r2SCAN predicts that an O vacancy with added Cl near the interface of amorphous HfO2 on amorphous In2O3 (2.0 Å into the amorphous HfO2 from interface 1) (remark: one site in one model; includes a wider rearrangement of the stack; the same calculation in HSE06 missed its lab check) has an E(+3/+1) − EV, with EV of amorphous In2O3 of 0.60 eV.